Q: What does r2SCAN give for Au2Nb3 (No. 139) (at 3 GPa) (remark: without LO-TO splitting)?
A: The highest-frequency Γ mode without LO–TO splitting is 191 cm-1.

Q: What does LDA give for CaMg3 (No. 221) (using the Mg3Y cell parameters) (remark: doubtful)?
A: The average Fermi velocity is 6.832 10⁵ m/s.

Q: What does LDA give for ordered Sn0.125Ge0.625Si0.25 (No. 35)?
A: The wavenumber of the lowest-lying optical phonon at the Brillouin zone centre (negative if imaginary) is 69.85 cm-1.

Task: estimate the PBEsol result for Ca3S2Se (P-3m1) (-2.4% biaxial strain in the (10-10) plane).
Answer: strain energy 10.64 meV/atom and mean in-plane stress σ∥ (positive = tensile) -3.039 GPa

Q: What does HSE06 give for AgN2SiTi4 (No. 187)?
A: The C33 is 316.0 GPa, the C44 is 67.00 GPa, the νH is 0.283, the longitudinal sound speed in the polycrystalline material is 7.087 km/s, the transverse elastic wave velocity in the polycrystal is 3.898 km/s and the Debye characteristic temperature from elastic data is 553.5 K.

Q: What does WC give for Bi2KMg4Sb (No. 123) (+0.8% uniaxial strain parallel to [001])?
A: The wavenumber of the lowest-lying optical phonon at the Brillouin zone centre (negative if imaginary) is 42.92 cm-1.

Q: What does PBEsol give for SrAgO2 (C2/m) (+2.4% uniaxial strain along [001], other dimensions held)?
A: The wavenumber of the lowest-lying optical phonon at the Brillouin zone centre (negative if imaginary) is 66.85 cm-1.

Q: What does DD-r²SCANH give for Br6CdCsSc (No. 149)?
A: The calculated band-gap energy is 6.0 eV.

Q: What does MACE-MPA-0 (machine-learned potential) give for Ga5Al2SbAs6 (R3m) (+2% uniaxial strain along [11-20]) (remark: without LO-TO splitting)?
A: The highest-frequency Γ mode without LO–TO splitting is 330 cm-1.

Q: What does r²SCAN-L give for Hf3TiP4 (P3m1) (at 7.5 GPa)?
A: The calculated band-gap energy is 0.0 eV.

Q: What does r²SCAN+D3(BJ)-ATM give for GeN4Y2Zn (No. 82)?
A: The E_form is -0.9 eV atom⁻¹.

Task: estimate the MS-B86bl result for Ni7Al (I4/mmm) (+0.75% biaxial strain in the (100) plane).
Answer: total magnetic moment per atom 0.4 μB per atom